bare (010) surface of NiSi (space group Pnma, b < a and b < c), surface Ni atom (bonded to 4 Si, and to Cl and W of the adsorbate; 0.3 Å above the adsorbate-free surface's top heavy atom) beside intact adsorbed WOCl4, 0.89 nm⁻² coverage by r2SCAN ΔSCF on r2SCAN+rVV10 geometries (remark: its lab check passed, but had no case like this; the thin slab distorts; the surface is metastable, as it has a lower form; at best metastable, as a reacted form is lower) → core-level Ni 2p3/2 binding-energy shift (relative to the substrate's own line) -0.72 eV, initial-state part of the Ni 2p3/2 shift (relative to the substrate's own line) -0.64 eV, final-state (screening) part of the Ni 2p3/2 shift (relative to the substrate's own line) -0.08 eV